Computed values

At the PBEsol level, the (0001) facet of rhombohedral indium oxide (4.9 Å thick layer) shows a surface energy σ of 1.32 J m-2.